First-principles data

GGA-PBEsol predicts that Ga₄Ni₃CoIr₄Fe₂Hf₂ (Fmm2) has a D_calc of 13.56 g cm⁻³, a mean distance to the closest neighbouring atom of 2.552 Å, an a-axis lattice constant of 7.911 Å, a unit-cell parameter b of 7.922 Å, a unit cell dimension c of 13.69 Å and an average distance between Co and its 13 nearest neighbours of 2.708 Å.
r²SCAN predicts that Zr3NbFe4P4 (Pm) has a D_calc of 7.323 g cm⁻³, a mean distance to the closest neighbouring atom of 2.387 Å, an a-axis lattice constant of 6.259 Å, a unit-cell parameter b of 3.703 Å, a unit cell dimension c of 6.983 Å and a β (conventional cell) of 90.18 degrees.